Simulation summary

1. Au12K3Si4 [R3m]: r2SCAN magnetic moment per atom 0.00 μB per atom
2. TaB [I41/amd]: PBE crystallographic density Dx 14.01 g/cm³, E_hull (compound itself excluded from the hull) 21 meV atom⁻¹, energy of cohesion 7.99 eV/atom, density of states at the Fermi energy 0.24 per eV per atom; vs experiment: TaB (orthorhombic, Cmcm): density 14.2 g/cm³ (298 K)
3. Rh2ZnCsTe6 [P-31m]: r2SCAN magnetic moment per atom 0.00 μB per atom
4. U2CrSrN5 [Immm]: r2SCAN highest magnetic moment on any atom 1.87 Bohr magnetons, spontaneous magnetization 0.00 T, energy of the lowest non-ferromagnetic order relative to the ferromagnetic state -36 meV per magnetic atom
5. Zn3Ba2P2O2 [I4/mmm]: r2SCAN+rVV10 crystallographic density Dx 5.75 g/cm³, energy of cohesion 3.98 eV/atom
6. Mo2CsBr7 [Fmm2]: rev-vdW-DF2 magnetic moment per atom 0.00 μB per atom
7. NbCsBr3 [P63/mmc]: r2SCAN+rVV10 calculated min. direct gap 1.59 eV
8. K3Ta3O6(BO3)2 [P-62m]: r2SCAN+rVV10 crystallographic density Dx 5.58 g/cm³, E_hull (compound itself excluded from the hull) -2 meV atom⁻¹, energy of cohesion 6.63 eV/atom; vs experiment: density 5.61 g/cm³ (single crystal, measured density)
9. IrMgBiNaO6 [R3]: r2SCAN crystallographic density Dx 7.57 g/cm³, energy of cohesion 4.45 eV/atom
10. WVB4 [P63mc]: r2SCAN magnetic moment per atom 0.00 μB per atom
11. BeMgS2 [I-42d]: r2SCAN crystallographic density Dx 2.23 g/cm³, E_hull (compound itself excluded from the hull) 63 meV atom⁻¹, energy of cohesion 4.24 eV/atom
12. CuAgGdI5 [C2]: r2SCAN volume 37.7 Å³ per atom
13. Bi8O9Se3 [Imm2]: PBEsol formation energy per atom -1.03 eV/atom
14. Rb2Cd(CO3)2 [R-3m]: r2SCAN volume 14.3 Å³ per atom
15. Ta2MnO5F2 [C2/c]: r2SCAN+U formation energy per atom -3.11 eV/atom
16. Ba2PI [R-3m]: DD-RSH-CAM with spin-orbit coupling calculated energy gap 2.36 eV